DFT results

compound  symmetry  case  functional  remark  surface formation energy [J/m^2]
ordered Cd0.75Zn0.25Se (010) surface  Cm  4.2 Å slab  rSCAN  doubtful: it includes the strain energy of another functional's geometry  0.28
ordered CdS0.6Se0.2Te0.2 (11-20) surface  R3m  8.5 Å slab  r2SCAN  doubtful: it includes the strain energy of another functional's geometry  0.33